A neutral vacant Hf site in Hf$_{2}$Pd$_{9}$Sn (P4/mmm) (24-atom host supercell, chemical potentials taken from the elemental phases) was studied in PBEsol, where its energy of formation equals 5.25 eV.
A neutral vacant Ge site in In$_{2}$SnGeTe$_{4}$ (P2/m) (32-atom host supercell, chemical potentials taken from the elemental phases) was studied in HSE06 (remark: doubtful: it includes the strain energy of another functional's geometry), where its energy of formation equals -0.19 eV.
Within HSE06, a neutral vacant Pd site in ScPdGa (P$\bar{6}$m2) (36-atom host supercell, chemical potentials taken from the elemental phases) (remark: doubtful: it includes the strain energy of another functional's geometry) is found to have an energy of formation of 2.53 eV.
Within HSE06, a neutral P vacancy (site 1 of 6) in In2GaAl3P6 (P3m1) (36-atom cell, from the pure elements) (remark: doubtful: it includes the strain energy of another functional's geometry) is found to have an energy of formation of 2.86 eV.
A neutral vacant S site (site 1 of 4) in Pb$_{4}$SnS$_{4}$Se (Cm) (30-atom host supercell, chemical potentials taken from the elemental phases) was studied in r2SCAN+SOC (remark: doubtful: it includes the strain energy of another functional's geometry), where its energy of formation equals 2.15 eV.
Within PBEsol, a neutral vacant O site (next to 1 Te) in Rb$_{2}$TeO$_{4}$ (I4/mmm) (35-atom host supercell, chemical potentials taken from the elemental phases) is found to have an energy of formation of 1.16 eV.
Within vdW-DF, a neutral Ge-on-Pd antisite in SrPdRhGe2 (I-4m2) (25-atom cell, from the pure elements) (remark: doubtful: it includes the strain energy of another functional's geometry) is found to have an energy of formation of 1.57 eV.
Within optB88-vdW, a neutral vacant Hf site (site 3 of 3) in ScHf$_{5}$N$_{5}$ (P$\bar{1}$) (33-atom host supercell, chemical potentials taken from the elemental phases) (remark: doubtful: it includes the strain energy of another functional's geometry) is found to have an energy of formation of 3.24 eV.
Within r²SCAN, a neutral Se-on-Te antisite defect (site 4 of 5) in Zn$_{6}$SeTe$_{5}$ (Cm) (36-atom host supercell, chemical potentials taken from the elemental phases) is found to have an energy of formation of -0.43 eV.
A neutral Ba-on-Sr antisite defect in BaSr$_{4}$Ca$_{4}$ (I4/mmm) (27-atom host supercell, chemical potentials taken from the elemental phases) was studied in r2SCAN+SOC (remark: doubtful: it includes the strain energy of another functional's geometry), where its energy of formation equals 0.06 eV.
Within r2SCAN+rVV10+SOC, a neutral Ga-on-In antisite (site 4 of 4) in In4GaAl3N8 (Pm) (32-atom cell, from the pure elements) (remark: doubtful: it includes the strain energy of another functional's geometry) is found to have an energy of formation of -1.27 eV.
Within r²SCAN, a neutral La-on-Sc antisite defect (next to 12 Al and 4 Sc) in LaSc$_{3}$Al$_{8}$ (Cm) (36-atom host supercell, chemical potentials taken from the elemental phases) is found to have an energy of formation of 0.49 eV.
Within PBEsol, a neutral Se vacancy (site 1 of 2) in Pb4SSe3 (P4/mmm) (32-atom cell, from the pure elements) is found to have an energy of formation of 2.12 eV.
Neutral H at an interstitial site in CdIn$_{2}$GeO$_{6}$ (R3) (40-atom host supercell, chemical potentials taken from the elemental phases) was studied in SOGGA (remark: doubtful: it includes the strain energy of another functional's geometry), where its energy of formation equals 0.31 eV.
Within HSE06, a neutral Sb-on-Sc antisite in ScHfSb (P4/nmm) (24-atom cell, from the pure elements) (remark: doubtful: it includes the strain energy of another functional's geometry) is found to have an energy of formation of 2.88 eV.
A neutral vacant Bi site (site 2 of 2) in SnGeBi$_{2}$Te$_{5}$ (R3m) (36-atom host supercell, chemical potentials taken from the elemental phases) was studied in HSE06 (remark: doubtful: it includes the strain energy of another functional's geometry), where its energy of formation equals 1.71 eV.